Simulation summary

| formula | symmetry | system | theory | remark | result |
|---|---|---|---|---|---|
| Ge₇Si₇C₂ | P1, triclinic | In atom occupying a Si lattice site (In_Si) (site 2 of 7), 1 of 14 replaced | HSE06 | doubtful: it includes the strain energy of another functional's geometry | energy of substitution 1.26 eV |
| Cd6HgTe7 | P1 | neutral Cd vacancy (site 1 of 6), 28-atom cell, from the pure elements | r2SCAN | - | formation enthalpy 2.80 eV |